DFT results

Cr3O2F5 (C2/c, no. 15) | r2SCAN+U | magnetic moment: 0.00 μB/atom
Zr5Mn5Si5H3 (Pmmn, no. 59) | r²SCAN | magnetic moment: 0.00 μB/atom